DFT results

r2SCAN meta-GGA run on DyWB4 (Pbam, orthorhombic) finished: B/G ratio = 1.11, longitudinal acoustic velocity = 7.06 km s⁻¹, transverse sound velocity = 4.52 km s⁻¹, mean sound velocity vm = 4.96 km s⁻¹, ΘD = 673 K, lower limit of lattice thermal conductivity = 1.9 W m-1 K-1
r2SCAN meta-GGA run on MgZr2Al3 (R-3m, rhombohedral) (remark: metallic, and in good metals electrons carry most of the heat) finished: B/G ratio = 1.17, longitudinal acoustic velocity = 7.26 km s⁻¹, transverse sound velocity = 4.59 km s⁻¹, mean sound velocity vm = 5.05 km s⁻¹, ΘD = 569 K, lower limit of lattice thermal conductivity = 1.3 W m-1 K-1